DFT results

Task: estimate the r²SCAN on r²SCAN+rVV10 geometries result for a surface Si atom (bonded to 3 Si, and to I of the adsorbate; 0.4 Å below the adsorbate-free surface's top heavy atom; one of 3 alike) beside intact adsorbed TiI4 on bare (100)-oriented silicon surface with asymmetric dimers in a primitive (2×2) pattern (0.85 nm⁻² coverage) (remark: at best metastable, as a reacted form is lower).
Answer: ground-state partial charge on Si from Bader analysis 0.13 e and range of initial-state Si 2p3/2 core-level shifts among like atoms (max − min) 0.32 eV

Q: What does r²SCAN on r²SCAN+rVV10 geometries give for a surface Si atom (bonded to Si and 2 Ge, and to Ti of the adsorbate; 0.1 Å above the adsorbate-free surface's top heavy atom) beside the adsorbed product of the step Si-H* + Ti(NMe2)4 → Si-Ti(NMe2)3* + HNMe2 on Si0.5Ge0.5(100)-(2×1), with one H on each dimer atom (coverage 0.82 per nm²) (remark: one random arrangement of the alloy; the product may have lower forms)?
A: The ground-state partial charge on Si from Bader analysis is -0.08 e and the net Bader charge of the core-ionized silicon atom, core-hole charge included is -0.94 e.

Task: estimate the r²SCAN on r²SCAN+rVV10 geometries result for a surface Si atom (bonded to H and 2 N, and to O of the adsorbate; 0.1 Å below the adsorbate-free surface's top heavy atom) beside reacted O3 (split into OH (with H from the slab, on Si), O (on Si) and O (on N)) on β-Si3N4(0001) with 6.0 Si-H and 6.0 NH per nm² (0.67 nm⁻² coverage) (remark: other products may be lower).
Answer: ground-state partial charge on Si from Bader analysis 3.00 e and net Bader charge of the core-ionized silicon atom, core-hole charge included 2.82 e

Q: What does r²SCAN give for Si_i in amorphous Mo<sub>2</sub>C (starting positions at the largest voids, after relaxation, mean over sites) (remark: a learned potential made the glass)?
A: The Bader effective charge of Si at its stable site, positive for electron loss is 0.20 e, the V<sub>Bader</sub>(Si) at the energy minimum is 11.8 Å^3, the magnetic moment of Si at rest (not at a saddle point) is 0 μ_B and the d<sub>min</sub>(Si–X) at rest, X = any neighbouring atom is 2.13 Å.

Q: What does r²SCAN on r²SCAN+rVV10 geometries give for a surface Si atom (bonded to 4 Ti and 2 Si, and to C of the adsorbate; level with the adsorbate-free surface's top heavy atom; one of 2 alike) beside reacted CF2 (split into CF (on Si and Ti) and F (on Ti)) on clean C54 TiSi<sub>2</sub>(001) surface (0.64 nm⁻² coverage) (remark: the thin slab distorts; the surface is metastable, as it has a lower form; other products may be lower)?
A: The ground-state partial charge on Si from Bader analysis is 0.30 e and the net Bader charge of the core-ionized silicon atom, core-hole charge included is -0.35 e.

Q: What does r²SCAN on r²SCAN+rVV10 geometries give for a Si atom (in SiH2; bonded to 2 H, and to 2 O of the surface) of the adsorbed product of the step SiH3* → SiH2* + H* (earlier: SiH3(NiPr2) dissociates at its bond to NiPr2) on adsorbate-free wurtzite-type ZnO(10-10) (0.75 nm⁻² coverage) (remark: the product may have lower forms)?
A: The ground-state partial charge on Si from Bader analysis is 2.92 e, the net Bader charge of the core-ionized silicon atom, core-hole charge included is 2.56 e and the adsorbate's uptake of Bader electrons in response to core ionisation (overstates the charge transfer) is 0.52.

Task: estimate the r²SCAN on r²SCAN+rVV10 geometries result for a Si atom (bonded to 3 O and C) of intact adsorbed Si(nPr)(OMe)3 on clean Ru(0001) surface (0.63 nm⁻² coverage).
Answer: ground-state partial charge on Si from Bader analysis 3.07 e, net Bader charge of the core-ionized silicon atom, core-hole charge included 2.86 e and adsorbate's uptake of Bader electrons in response to core ionisation (overstates the charge transfer) 0.40

Task: estimate the r²SCAN result for Si diffusing by the vacancy mechanism in molybdenum phosphide (MoP) (P-6m2) (substitutional on the P site, paired with V_P).
Answer: Bader atomic charge of silicon in the transition-state configuration -0.17 e, m_Si at the TS 0 μ_B, saddle-point relaxation volume -2.1 Å^3, shortest Si–Mo separation in the transition-state geometry 2.48 Å and shortest Si–P separation in the transition-state geometry 3.11 Å

Task: estimate the r²SCAN result for the Si<sub>La</sub>-F<sub>O</sub> associate in hexagonal lanthana (P-3m1) (charge 0, on the O site with 4 La at 2.37 to 2.45 Å, atom: Si with 3 O at 1.72 to 1.82 Å, part of the defect).
Answer: ground-state q<sub>Bader</sub>(Si) 1.78 e

Task: estimate the r²SCAN result for the Si<sub>Y</sub>-F<sub>O</sub> associate in cubic yttria (Ia-3) (charge 0, on the Y site with 6 O at 2.25 to 2.33 Å, atom: Si with 3 O at 1.70 to 1.71 Å and 3 Y at 2.90 to 3.01 Å, part of the defect).
Answer: ground-state q<sub>Bader</sub>(Si) 1.84 e

Q: What does r²SCAN on r²SCAN+rVV10 geometries give for a Si atom (in SiH3; bonded to 3 H, and to O of the surface) of reacted SiH3Cl (split into SiH3 (on O) and Cl (on Zr)) on clean monoclinic ZrO<sub>2</sub>(-111) slab (0.75 nm⁻² coverage) (remark: other products may be lower)?
A: The ground-state partial charge on Si from Bader analysis is 2.78 e, the net Bader charge of the core-ionized silicon atom, core-hole charge included is 2.19 e and the adsorbate's uptake of Bader electrons in response to core ionisation (overstates the charge transfer) is 0.32.

Q: What does r²SCAN on r²SCAN+rVV10 geometries give for a surface Si atom (bonded to 3 O, and to C of the adsorbate; 2.3 Å below the adsorbate-free surface's top heavy atom) beside reacted GaMe3 (split into C2H6ClGa (with Cl from the slab, with no bond to the surface) and CH3 (on Si)) on Cl-covered α-cristobalite SiO<sub>2</sub>(101) (Cl coverage = 4.9 nm⁻²) (0.61 nm⁻² coverage) (remark: other products may be lower)?
A: The ground-state partial charge on Si from Bader analysis is 3.12 e and the net Bader charge of the core-ionized silicon atom, core-hole charge included is 3.01 e.

Task: estimate the r²SCAN result for Si<sub>i</sub> in tungsten (W) (Pm-3n).
Answer: Si Bader charge 0.00 e, μ(Si) 0 μ_B, defect relaxation volume 17.2 Å^3 and d<sub>min</sub>(Si-W) 2.19 Å

Task: estimate the r²SCAN on r²SCAN+rVV10 geometries result for a Si atom (bonded to 2 H, and to O and Al of the surface) of intact adsorbed SiH2 on bare α-Al2O3(0001) (coverage 0.73 per nm²) (remark: at best metastable, as a reacted form is lower).
Answer: ground-state partial charge on Si from Bader analysis 1.45 e, net Bader charge of the core-ionized silicon atom, core-hole charge included 1.12 e and adsorbate's uptake of Bader electrons in response to core ionisation (overstates the charge transfer) 0.44

Q: What does r²SCAN on r²SCAN+rVV10 geometries give for a surface Si atom (bonded to 3 Co and 3 Si, and to Cl of the adsorbate; 0.1 Å below the adsorbate-free surface's top heavy atom; one of 3 alike) beside reacted SnCl4 (split into Cl2Sn (on Co and Si) and 2 × Cl (on Co and Si)) on adsorbate-free (111) surface of CoSi<sub>2</sub> with Si/Co/Si as its top three atomic layers (0.91 nm⁻² coverage) (remark: other products may be lower)?
A: The ground-state partial charge on Si from Bader analysis is 0.87 e, the net Bader charge of the core-ionized silicon atom, core-hole charge included is -0.15 e and the range of initial-state Si 2p3/2 core-level shifts among like atoms (max − min) is 0.13 eV.

Task: estimate the r²SCAN result for Si diffusing by the vacancy mechanism in vanadium nitride (VN) (P-6m2) (substitutional on the N site, paired with V_N) (remark: a structure wasn't relaxed in its final electronic state).
Answer: silicon Bader net charge in the minimum-energy state -0.45 e, m_Si, lowest-energy state 0 μ_B, relaxation volume in the lowest-energy state 11.8 Å^3, shortest Si–V interatomic distance in the most stable configuration 2.18 Å and shortest Si–N interatomic distance in the most stable configuration 2.76 Å

Q: What does r²SCAN on r²SCAN+rVV10 geometries give for a Si atom (bonded to 3 H and N, and to O and Hf of the surface) of intact adsorbed trisilylamine on clean monoclinic HfO<sub>2</sub>(001) slab (0.95 nm⁻² coverage) (remark: the surface is metastable, as it has a lower form; at best metastable, as a reacted form is lower; a bond of the surface opens)?
A: The ground-state partial charge on Si from Bader analysis is 2.93 e, the net Bader charge of the core-ionized silicon atom, core-hole charge included is 2.40 e and the adsorbate's uptake of Bader electrons in response to core ionisation (overstates the charge transfer) is 0.36.

Q: What does r²SCAN give for Rh<sub>i</sub> in 4H-silicon carbide (4H polytype, charge -1, atom: Si with 4 C at 1.76 to 1.89 Å, 3.8 Å from the defect)?
A: The ground-state q<sub>Bader</sub>(Si) is 2.79 e and the change in Si Bader charge relative to the perfect crystal is 0.06 e.

Task: estimate the r²SCAN result for the Vac<sub>O</sub>-N<sub>O</sub> associate in hafnon (hafnium silicate) (charge state +3).
Answer: Bader charge of one Si atom 2.9 Å from the defect center 3.14 e, Bader charge of one O atom 3.0 Å from the defect center -1.48 e, Bader charge of one O atom 3.1 Å from the defect center -1.51 e, Bader charge of one O atom 3.2 Å from the defect center -1.48 e, Bader charge of one O atom 3.3 Å from the defect center -1.47 e and average partial charge from Bader analysis of 2 silicon atoms 3.5 Å away from the defect center 3.17 e